Computed values

With r2SCAN, we obtain for trigonal Ca₃S₂Se [P3̄m1] (-1.2% biaxial strain in the (10-10) plane) an elastic strain energy of 2.817 meV/atom and an average in-plane stress (tensile positive) of -1.497 GPa.

With PBEsol, we obtain for orthorhombic Cd₄HgS₄Te [Imm2] (-1% biaxial strain in the (001) plane) an elastic strain energy of 0.776 meV/atom and an average in-plane stress (tensile positive) of -0.471 GPa.

Calculations on zincblende BeO (-3% biaxial strain in the (001) plane) with PET-OMat-S (machine-learned potential) yield an elastic strain energy of 14.61 meV/atom and an average in-plane stress (tensile positive) of -11.40 GPa.

With PET-OMAD-S (machine-learned potential), we obtain for trigonal Hg₂SeTe [P3m1] (+0.75% uniaxial strain along [1-100]) an elastic strain energy of 0.204 meV/atom and a longitudinal stress in uniaxial tension (+) or compression (−) of 0.268 GPa.

Calculations on monoclinic Hg₃In₃As₂PSe₃ [Cm] (+3% biaxial strain in the (010) plane) with PBEsol yield an elastic strain energy of 14.74 meV/atom and an average in-plane stress (tensile positive) of 2.798 GPa.

With PET-MAD-S 1.6 (machine-learned potential), we obtain for tetragonal In₄As₂PSb [I4̄] (+1% biaxial strain in the (001) plane) an elastic strain energy of 1.201 meV/atom and an average in-plane stress (tensile positive) of 0.657 GPa.

With r2SCAN, we obtain for tetragonal SnSiO₄ [I4̄] (-2.4% uniaxial strain along [100]) an elastic strain energy of 1.548 meV/atom and a longitudinal stress in uniaxial tension (+) or compression (−) of -0.819 GPa.

Calculations on InAlO3 [R3m] (-2.4% biaxial strain in the (11-20) plane) with SevenNet-0+D3(BJ) (machine-learned potential) yield an elastic strain energy of 10.89 meV/atom and an average in-plane stress (tensile positive) of -6.505 GPa.

With MACE-MPA-0 (machine-learned potential), we obtain for L12 Ni₃Si (+2.25% shear strain between [110] and [001]) an elastic strain energy of 2.230 meV/atom and a τ_shear of 2.947 GPa.

Calculations on NiAs-type MgSe [P6₃/mmc] (+1.5% biaxial strain in the (0001) plane) with PBEsol yield an elastic strain energy of 4.002 meV/atom and an average in-plane stress (tensile positive) of 2.110 GPa.

Calculations on orthorhombic AtCl₃ [Cmc2₁] (+5.4% shear strain between [100] and [001]) with rVV10 (remark: doubtful: it relaxed to a cell whose proportions differ from the given one's by over 8%) yield an elastic strain energy of 1.248 meV/atom and a τ_shear of 0.239 GPa.

Calculations on Pd5Sn [C2/m] (-3% biaxial strain in the (010) plane) with PET-OMat-S (machine-learned potential) yield an elastic strain energy of 16.34 meV/atom and an average in-plane stress (tensile positive) of -6.005 GPa.